First-principles data

HSE06+D3(BJ)//r²SCAN+rVV10 run on Mn_2 supported on β-Si3N4 (10-10) with 4.5 NH2 per nm² and 4.5 NH per nm², lowest-energy structure found, unreacted with the surface (remark: the same calculation in r2SCAN+rVV10 missed its lab check) finished: binding energy per atom against isolated adatoms (positive if bound) = 0.23 eV, energy to detach one atom as an isolated adatom = 0.47 eV, binding energy per atom against free atoms (positive if bound) = 0.85 eV
finite-field PBEsol run on OH-terminated α-cristobalite SiO2(101) with 4.9 single Si-OH groups per nm², those unreacted O-H bonds that were held in place (5 per cell) around the step O-SiMe3* + GaMe3 → O-GaMe2* + SiMe4 (earlier: SiMe3(NMe2) binds at O-H and loses NMe2 as HNMe2), cell area 1.6 nm² (remark: not checked against measurements; the product may have lower forms; each bond is taken as a local mode) finished: summed infrared intensity of their stretches (after the step, field normal to the surface) = 29 km/mol
transition-state theory with Eckart tunneling on PBE0-D3(BJ)//ωB97X-D3(BJ) run on reaction of RhCl3 with HBr to form RhBrCl2 and HCl in the gas phase (remark: the same calculation in ωB97M-V missed its lab check on rates; a ground state's spin is unsure; overstated, as the saddle lies below the reactants) finished: log10 of the rate constant in cm³ molecule⁻¹ s⁻¹ (100 °C, high-pressure limit) = -9.7, log10 of the rate constant in cm³ molecule⁻¹ s⁻¹ (200 °C, high-pressure limit) = -10.1, log10 of the rate constant in cm³ molecule⁻¹ s⁻¹ (300 °C, high-pressure limit) = -10.5, log10 of the rate constant in cm³ molecule⁻¹ s⁻¹ (400 °C, high-pressure limit) = -10.8
r²SCAN run on Mo(110)/bcc-Ta(110) (coincidence interface, interfacial solute: In), area per solute 0.63 nm², surface cell ratio 9:8, relative rotation 19.5°, residual Ta strain 1.1% / 1.1% (remark: not checked against measurements; an idealized interface, with no sites tried inside the Ta; an atom of the conductor has entered the other material) finished: segregation energy from a substitutional site in bulk Mo (negative if bound) (most stable site) = 0.00 eV
HSE06 run on oxygen interstitial near the interface between monoclinic ZrO2(001) and amorphous SiO2, 2.4 Å into the monoclinic ZrO2 from interface 1, bonded to 1 O at charge +2, bonded to 1 Si + 1 Zr at charge -2 (remark: one site in one model; the defect moves or rebonds away from this site; its depth differs with its charge; this method missed its lab check) finished: isotropic O-17 hyperfine coupling of the atom with the most spin (charge state +2) = -40.7 MHz
PBEsol on r²SCAN+rVV10 geometries run on a shorted capacitor of polar (Pca21) Hf0.5Zr0.5O2 (001) between CoSi2(110) electrodes, 8 cation planes thick, ordered alloy, fluorite-type CoSi2 strained to fit the film, abrupt single-domain model, polarization counted from cubic fluorite (remark: the same calculation in r2SCAN+rVV10 missed its lab check; includes any change in the interface's bonding) finished: change in the electron barrier on polarization switching (pointing away from the electrode minus toward it) = -0.41 eV
r²SCAN+rVV10 run on unsupported 8-cation-layer Hf0.5Zr0.5O2 (100) slab cleaved from the tetragonal P42/nmc phase, orientation given in the axes of a 3.6 × 3.6 × 5.2 Å cell, Hf planes alternating with Zr planes, 3 NH3 per surface, in-plane cell area 37 Å² (remark: not checked against measurements) finished: mean Bader charge of O bound to 3 cations (at the surface) = -1.32 e, mean bond length of OH bound to 3 cations (at the surface) = 2.43 Å, mean Bader charge of OH bound to 3 cations (at the surface) = -0.72 e
HSE06 ΔSCF on r²SCAN+rVV10 geometries run on clean p(2×2)-reconstructed Si0.5Ge0.5(100) surface with asymmetric dimers, C atom (bonded to H, 2 C and Ru; one of 8 alike) of intact adsorbed RuCp2, coverage 0.82 × 10¹⁴ cm⁻² (remark: its lab check passed, but had no case like this; one random arrangement of the alloy; partly dissociated, with a bond stretched by over 18%; less sure, as electrons probably drifted into a level that the hole pulls down) finished: core-level C 1s binding energy (from the vacuum level of the adsorbate-free surface, calibrated to one measured line) = 290.14 eV
RPBE run on near-interfacial As-centered dangling bond in Al2O3-on-In0.5Ga0.5As(110) (back-bond atoms: 2 Ga, 1 In), 1.1 Å into the In0.5Ga0.5As from interface 2, the lower (110) face of In0.5Ga0.5As against Al2O3, total charge 0, reaction: As-H + H2O → As-OH + H2 (remark: one path at one site in one model; an end point may not be fully relaxed; the path dips below its start; not checked against measurements) finished: energy of the initial state relative to the neutral passivated site alone and H2O in the gas = 0.60 eV
r²SCAN run on Sb at the Σ5 (210)[001] symmetric tilt grain boundary in bcc Mo, one solute atom per 0.89 nm² (remark: this method missed its lab check) finished: segregation energy from a substitutional site in bulk Mo (negative if bound) (most stable site) = -0.77 eV
r²SCAN run on monoclinic HfO2 in P21/c, Ca on Hf's site next to Ta on Hf's site, in its lowest form at each charge (remark: the pair may not be bound; not checked against measurements) finished: relaxation volume (charge -3, Fermi level at the valence band top) = 12.7 Å³, relaxation volume (charge -3, Fermi level at the conduction band bottom) = 10.1 Å³
one-shot HSE06 on r²SCAN+rVV10 orbitals and geometries run on a free-standing (101) film of 8 cation layers cut from polar orthorhombic (Pca21) ZrO2, polar axis c, with 1 × (3 O replaced by 2 N) on each face per 37 Å² cell, faces named by its polarization as cut (remark: not checked against measurements; the film left that phase as it relaxed, and what it became depends on the search; the k-mesh can miss a band edge) finished: electron affinity (polarization's positive face) = 1.09 eV, electron affinity (polarization's negative face) = 1.08 eV, computed band gap (counting any surface states) = 4.84 eV
PBEsol run on AlN(0001), with NH2 on three in four of the top Al atoms and NH3 on the rest, band of the Al-N stretch of NH3 bonded to Al (mixed with the motion of the slab's own bonds; wag of NH2 bonded to Al; 5 modes per cell), 1.0 nm² cell (remark: the slab has an unscreened polarization field) finished: harmonic wavenumber (intensity-weighted mean) = 581 cm-1
B3LYP-D4/C-PCM run on fourth intermediate in the aqueous cleavage of the Si-N bond of Si(NHSiH3)(NH2)2-NHSiH3 (a cluster model of silicon nitride) by H2F3⁻, 3 further explicit waters, etchant at 1 mol/L, associative path; at this point: adduct finished: Si-N distance (bond to the leaving group) = 1.926 Å
G0W0@ωB97X-D3(BJ)//ωB97X-D3(BJ) run on gaseous HfCp(NMe2), name: (cyclopentadienyl)(dimethylamido)hafnium (remark: not checked against measurements; spin-contaminated) finished: binding energy of occupied level 13 (counted from the highest, with levels of like energy grouped) = 19.6 eV, binding energy of occupied level 14 (counted from the highest, with levels of like energy grouped) = 22.5 eV, binding energy of occupied level 15 (counted from the highest, with levels of like energy grouped) = 22.6 eV, binding energy of occupied level 16 (counted from the highest, with levels of like energy grouped) = 26.7 eV, binding energy of occupied level 17 (counted from the highest, with levels of like energy grouped) = 27.0 eV
DD-PBE0 on HSE06 geometries run on 4H-silicon carbide, pair made of Cl on the C site and vanadium on the Si site, 4H polytype, charge +1, spin 3/2, on the quasi-cubic site of C and the quasi-cubic site of Si, about Cs symmetry, nucleus: V with 4 C at 1.98 to 2.43 Å and 1 Cl at 2.35 Å, part of the defect and with the most spin (remark: not checked against measurements) finished: quadrupole coupling eQVzz/h of ⁵¹V = -4.39 MHz
r²SCAN+rVV10 with HSE06 band edges run on cristobalite-like germanium diselenide in No. 122, Cu on the Ge site (Cu_Ge), atoms exchanged with reservoirs of the pure elements (remark: not checked against measurements) finished: formation energy with Fermi level in mid gap = 1.81 eV, most stable charge with Fermi level in mid gap = -1 e
r²SCAN ΔSCF on r²SCAN+rVV10 geometries run on bare (110)-oriented tantalum surface, surface Ta atom (bonded to 10 Ta, and to Ru of the adsorbate; 0.1 Å below the adsorbate-free surface's top heavy atom) beside reacted RuO4 (split into ORu (on Ta) and 3 × O (on Ta)), coverage 0.81 × 10¹⁴ cm⁻² (remark: its lab check passed, but had no case like this; other products may be lower) finished: core-level Ta 4f7/2 binding energy (from the Fermi level, calibrated to one measured line) = 21.88 eV, core-level Ta 4f7/2 binding-energy shift (relative to the substrate's own line) = 0.32 eV, initial-state part of the Ta 4f7/2 shift (relative to the substrate's own line) = 0.27 eV, final-state (screening) part of the Ta 4f7/2 shift (relative to the substrate's own line) = 0.05 eV
HISS run on N on O's site near the interface of amorphous HfO2 on amorphous InGaZn4O7, 0.7 Å into the amorphous HfO2 from interface 2, at a site bonded to 3 Hf (remark: one site in one model; includes a wider rearrangement of the stack; not converged with the cell's size; the same calculation in HSE06 missed its lab check) finished: effective correlation energy U (charge +1) = -0.19 eV
HSE06 on r²SCAN geometries run on amorphous Ga-Zn oxide (Ga:Zn = 1:5), Ga atom (neighbours O at 1.83, 1.85 and 1.86 Å; nearest metal Zn at 2.70 Å; 1.56 Å from the defect) with the most spin in its sphere at an O vacancy with one H 3.4 Å away (charge 0; as H on metal; the missing O was bonded to 1 Ga and 3 Zn; the metals nearest to the vacant site are Ga at 1.6 Å, Zn at 1.9 Å, Zn at 2.4 Å, Zn at 2.5 Å and Zn at 3.3 Å) (remark: a learned potential made the glass; the structure isn't a minimum in HSE06; this form is never the stable one in HSE06) finished: net s spin on the atom (in its PAW sphere) = 0.070 electrons, net p spin on the atom (in its PAW sphere) = 0.110 electrons, net d spin on the atom (in its PAW sphere) = 0.013 electrons
r²SCAN ΔSCF on r²SCAN+rVV10 geometries run on bare (110)-oriented tungsten surface, C atom (bonded to 2 H and C, and to 2 W of the surface) of intact adsorbed C2H4, coverage 0.88 × 10¹⁴ cm⁻² (remark: its lab check passed, but had no case like this) finished: core-level C 1s binding energy (from the Fermi level, calibrated to one measured line) = 284.09 eV
binary-encounter-Bethe (BEB) theory on G0W0 levels//ωB97X-D3(BJ) run on gaseous CrO, name: chromium monoxide (remark: not checked against measurements) finished: total electron-impact ionization cross section at 70 eV = 6.13 Å², total electron-impact ionization cross section at 100 eV = 6.17 Å², total electron-impact ionization cross section at 200 eV = 5.30 Å², total electron-impact ionization cross section at 500 eV = 3.37 Å², total electron-impact ionization cross section at 1000 eV = 2.12 Å²
r²SCAN run on Mn diffusion along the Σ11 (113)[1-10] symmetric tilt grain boundary in fcc Ir (remark: this method missed its lab check) finished: energy of the substitutional Mn above the most stable state of Mn there = 0.00 eV, energy of the pair of substitutional Mn and a vacancy on Ir sites above the most stable state of Mn there = 1.26 eV
r²SCAN with half a core hole run on amorphous In-Ga-Zn-O (In:Ga:Zn = 2:1:1), O atom (neighbours Zn at 2.09 Å (which has 4 O), In at 2.11 Å (5 O), Zn at 2.27 Å (5 O), In at 2.28 Å (6 O)), quenched structure 5, no defects, broadening of 1 eV, energy axis shifted so the ZnO peak matches experiment (remark: such values missed their lab check; a learned potential made the glass) finished: onset of the O K-edge absorption (where the cross-section reaches 0.25 Mb) = 530.76 eV, centroid of the O K-edge absorption (over 528 to 548 eV) = 538.07 eV, peak energy of the O K-edge absorption (1st of 2 peaks) = 534.2 eV, peak energy of the O K-edge absorption (2nd of 2 peaks) = 537.8 eV